N diffusion along the coincidence interface of Ru(0001) with Al-terminated α-Al2O3(0001), matched at 3:1 surface cells, rotated by 30°, Al2O3 strained by -1.6% and -1.6% by RPBE (remark: the same calculation in r2SCAN missed its lab check; an idealized interface; some host atoms leave their sites in the lowest form; the cell's two interfaces act on each other across the thin layer) => energy of the interstitial N above the most stable state of N there 0.00 eV
amorphous Ga-Zn-O with Ga:Zn = 2:1, Zn atom (with a share of the trapped electrons; neighbours O at 1.90, 1.97 and 2.03 Å; nearest metal Ga at 2.46 Å; 1.51 Å from the defect) at an O vacancy (charge 0; the missing O was bonded to 2 Ga and 1 Zn; nearest metals Zn at 1.5 Å, Ga at 1.6 Å, Ga at 1.8 Å, Ga at 3.1 Å and Ga at 3.3 Å) by r2SCAN meta-GGA (remark: not checked against measurements; a learned potential made the glass; with the core hole its sign may differ) => initial-state Zn 1s binding-energy shift (relative to its element's mean in the defect-free film) 0.70 eV, initial-state Zn 1s binding-energy shift (relative to the same atom without the defect) 0.78 eV
amorphous InGaZnO4, O atom (bonded to 1 In, 2 Ga and 1 Zn; to 1 In, 1 Ga and 2 Zn without the defect; 3.99 Å from the defect) at an O vacancy (charge +2; the missing O was bonded to 1 In and 2 Zn; nearest metals Zn at 2.0 Å, In at 2.2 Å, Zn at 2.4 Å, Ga at 2.7 Å and Ga at 2.7 Å) by r2SCAN meta-GGA (remark: such values missed their lab check; a learned potential made the glass) => quadrupole coupling C_Q of ¹⁷O 2.03 MHz, field-gradient asymmetry η 0.89
amorphous In-Ga-Zn-O (In:Ga:Zn = 2:1:2), O atom (neighbours Ga at 1.88 Å (which has 4 O), In at 2.06 Å (5 O), In at 2.30 Å (6 O); 2.24 Å from the defect) at an O vacancy (charge +2; the missing O was bonded to 2 In and 1 Ga; nearest metals Ga at 2.0 Å, In at 2.2 Å, In at 2.5 Å, Ga at 3.3 Å and Zn at 3.6 Å), 1 eV broadening, energy scale calibrated to ZnO's measured peak by r²SCAN with a full core hole (remark: such values missed their lab check; a learned potential made the glass; includes a lasting rearrangement of the glass) => peak energy of the O K-edge absorption (5th of 5 peaks) 547.0 eV
TaBr₅(a) → TaBr₄(a) + Br(a) on Al-terminated Al₃Ta(110) predosed to a coverage of 17.2 H atoms/nm², 1.4 nm² cell by harmonic transition-state theory on r²SCAN+rVV10//rev-vdW-DF2 (remark: the same calculation in rev-vdW-DF2 missed its lab check on clean surfaces' barriers; the surface itself rearranges; the layer rearranges into a higher form than its reference, and a lower one may exist; it may split as it lands; the saddle has no imaginary mode on a rigid slab; the search may have missed a lower arrangement of the layer; may include a further rebuilding of the surface; the saddle is mainly another motion than the bond's breaking; may be too fast, as any rise to the separated fragments isn't counted) => log10 of the forward rate constant in s⁻¹ (200 °C) 10.7, log10 of the forward rate constant in s⁻¹ (300 °C) 11.0, log10 of the forward rate constant in s⁻¹ (400 °C) 11.2
dimer-reconstructed Si(100)-(2×1) surface with each dimer atom capped by one H, etch step F2(g) → F (on a further Si) + F (on its neighbour Si), with the surface's Si-Si and Si-Si parted, and Si-Si formed (the first reaction of F2 near the Si-Si back bond of (*Si)2(*SiH)SiH), 1.18 nm² cell by r²SCAN+rVV10 (remark: this method missed its lab check on barriers; another bond may react more easily; no saddle was found) => activation barrier (from the start of the path) 0.00 eV
amorphous In-Zn-O with In:Zn = 1:1, In atom (bonded to 5 O; 2.96 Å from the defect) at an O vacancy holding one H (charge +1; as H on metal; the missing O was bonded to 1 In and 3 Zn; nearest metals Zn at 2.0 Å, In at 2.2 Å, Zn at 2.3 Å, In at 3.0 Å and Zn at 3.1 Å) by r2SCAN meta-GGA (remark: such values missed their lab check, which had only other elements; a learned potential made the glass; includes a lasting rearrangement of the glass) => quadrupole coupling C_Q of ¹¹⁵In 246 MHz, field-gradient asymmetry η 0.10
post-reactive complex in the gas-phase abstraction reaction of Ti(CH₃)Cl₃ with SiH₃ to give Ti(CH₃)Cl₂ and SiH₃Cl, doublet by ωB97M-V//ωB97X-D3(BJ) (remark: not checked against measurements) => enthalpy at 298 K relative to the separated reactants -113.3 kJ/mol
4H-carborundum [No. 186], Au interstitial defect (Auᵢ), 4H polytype, charge +1, no free-carrier scattering, averaged over directions by r²SCAN + T-matrix and Boltzmann transport (remark: this method missed its lab check on dopants that give free carriers; the defect's scattering is probably a little low; rough, as a distortion around the defect is nearly unstable; its structure depends on the supercell's size) => lattice thermal conductivity at 300 K (1e17 defects/cm³) 424 W/(m K), lattice thermal conductivity at 300 K (1e18 defects/cm³) 393 W/(m K), lattice thermal conductivity at 300 K (1e19 defects/cm³) 278 W/(m K), lattice thermal conductivity at 300 K (1e20 defects/cm³) 99.0 W/(m K)
monoclinic zirconium oxide, Sc on the Zr site (Sc_Zr), charge 0, spin 1/2, about C1 symmetry, nucleus: O with 2 Zr at 2.17 to 2.26 Å and 1 Sc at 2.20 Å, with the most spin by HSE06 hybrid DFT (remark: a lower, rearranged state exists) => net p spin on the atom (in its PAW sphere) 0.669 electrons
interstitial O at the coincidence interface of Si-terminated NiSi2(111) with O-terminated α-quartz SiO2(0001), most stable site, one solute atom per 0.88 nm², matched at 7:4 surface cells, rotated by 19.1°, SiO2 strained by 2.4% and 2.4% by r2SCAN meta-GGA (remark: an idealized interface, with no sites tried inside the SiO2; the partner has distorted) => shortest O-Si distance from the solute 1.65 Å, Bader charge of the O solute -1.68 e, Voronoi volume of the O solute 15.6 Å³
reaction Rh(CH2CHCHCH2)(Cp)* → Rh(Cp)* + CH2CHCHCH2* on Rh(111) precovered with 12.7 H per nm², 1.57 nm² cell by harmonic transition-state theory on RPBE//rev-vdW-DF2 (remark: no saddle was found on the path; may be too fast, as any rise to the separated fragments isn't counted) => log10 of the reaction probability per collision from the gas (300 °C, if the layer doesn't block it) -16.5
Ir(111), with a quarter layer of O in fcc hollows (2×2), band of the bend of IrH bonded to 9 Ir (the higher in wavenumber of 2 such; one mode per cell) at the reacting site after the step Pt(MeCp)Me3 → C9H15Pt* + H* (Pt(MeCp)Me3 dissociates at a C-H bond of the ring's methyl), 1.0 nm² cell by DFT (PBEsol) (remark: such values missed their lab check in r2SCAN+rVV10; the product may have lower forms) => harmonic wavenumber 495 cm-1
cobalt disilicide [No. 225], Nbᵢ migration by optB86b-vdW on r²SCAN geometries (remark: not checked against measurements) => migration barrier (in all three dimensions) 2.58 eV, solution energy at the highest saddle (against bulk Nb) 2.84 eV
(CH₃)₂NNH₂(ads) → CH₃N(CH₂)NH₂(ads) + H(ads) on Mo(110) at a (CH₃)₃CN precoverage of 2.9 nm⁻², 1.75 nm² cell by r²SCAN+rVV10//rev-vdW-DF2 (remark: the same calculation in rev-vdW-DF2 missed its lab check on clean surfaces' barriers; any barrier to entering the layer is left out) => energy of the transition state relative to the gas-phase reactant -0.27 eV
magnesia, Cr on the Mg site (Cr_Mg), charge +1, spin 3/2, about Oh symmetry, nucleus: Mg with 6 O at 2.08 to 2.12 Å, 2.99 Å from the atom with the most spin, mean of 12 alike by HSE06 hybrid DFT => quadrupole coupling eQVzz/h of ²⁵Mg -0.95 MHz, net spin on the atom (in its Voronoi cell) 0.001 electrons
hexagonal boron nitride, pair made of a B antisite on the N site and Mg on the B site (B_N–Mg_B), at the measured lattice, charge 0, spin 1/2, about C1 symmetry, nucleus: Mg with 3 N at 1.92 to 2.15 Å, part of the defect, 2.28 Å from the atom with the most spin by DD-PBE0 on HSE06 geometries => quadrupole coupling eQVzz/h of ²⁵Mg 19.8 MHz, net spin on the atom (in its Voronoi cell) 0.074 electrons
OH-terminated α-cristobalite SiO₂(101) with 4.9 single Si-OH groups per nm², band of the Hf-O stretch of OH bonded to Hf (mixed with the bend of OH bonded to Hf; the 2nd highest in wavenumber of 3 such; one mode per cell) at the reacting site before the step Hf-O-H* + AlMe3 → Hf-O-AlMe2* + CH4 (earlier: HfCl4 binds at O-H and loses Cl as HCl, then H2O replaces the grafted group's Cl with OH, releasing HCl (three times)), 1.6 nm² cell by DFT (PBEsol) (remark: such values missed their lab check in r2SCAN+rVV10; less sure, as it couples to atoms that were held) => harmonic wavenumber 618 cm-1
vitreous La₂Si₂O₇, reaction Si-O + H2 → Si-H + H-O of one molecule with one Si-O bond, at one 1.59 Å bond picked for a low transition state, with the attacked Si bonded to 4 O, and the leaving O to 1 Si and 2 La at angles of 94° and 114° to the bond by r²SCAN+rVV10 (remark: barely checked against measurements; a learned potential made the glass; other bonds change too; probably about 0.2 eV too low, to judge by coupled cluster on molecules; the search is unsure in glasses with a metal; the attacked bond doesn't fully break) => transition-state energy (relative to the free gas and the empty glass) 1.20 eV, activation barrier (from the molecule's lowest state beside the bond) 1.30 eV
CaO (100) surface, no adsorbates, reaction Ca(OCH3)* + CH3OH(g) → Ca(OCH3)2* + H* (on O) at a top Ca atom (originally bonded to 5 O), 1.37 nm² cell by rev-vdW-DF2//r²SCAN+rVV10 (remark: not checked against measurements) => reaction energy of the ligand's uptake -1.04 eV
ditantalum carbide [No. 164], Ge impurity, rich limits set by the pure elements or spontaneous vacancies, ignoring other compounds by optB86b-vdW on r²SCAN geometries (remark: not checked against measurements) => equilibrium activation energy of diffusion as an interstitial, from its most stable site (Ta-rich) 5.07 eV, equilibrium activation energy of diffusion as an interstitial, from its most stable site (C-rich) 5.76 eV
clean (101)-oriented anatase-type TiO₂ surface, Cl atom (bonded to Mo, and to Ti of the surface; Cl-Mo 2.86 Å, Cl-surface Ti 2.39 Å) of intact adsorbed MoOCl4, coverage 0.86 per nm² by r²SCAN ΔSCF on r²SCAN+rVV10 geometries (remark: not checked against measurements; partly dissociated, with a bond stretched by over 18%; at best metastable, as a reacted form is lower) => core-level Cl 2p3/2 binding-energy shift (relative to Cl bonded to Mo in gaseous MoOCl4) -2.45 eV, initial-state part of the Cl 2p3/2 shift (relative to Cl bonded to Mo in gaseous MoOCl4) -1.38 eV, final-state (screening) part of the Cl 2p3/2 shift (relative to Cl bonded to Mo in gaseous MoOCl4) -1.07 eV
gaseous ZnF2, name: zinc difluoride by binary-encounter-Bethe (BEB) theory on Hartree-Fock orbitals with an ωB97M-V threshold (remark: this method missed its lab check) => peak total electron-impact ionization cross section 4.78 Å²
polar orthorhombic (Pca21) Hf₀.₅Zr₀.₅O₂ with Sc on 9.38% of the cation sites and V on 9.38% of the cation sites, stress-free, one quasi-random Hf13Zr13Sc3V3O64 cell, single domain, axis 1 the long one and 3 along the polarization as counted from fluorite by DFT-LDA (remark: not checked against measurements) => elastic constant C11 302 GPa, elastic constant C22 343 GPa, elastic constant C33 338 GPa, elastic constant C23 109 GPa, elastic constant C13 80 GPa, elastic constant C12 103 GPa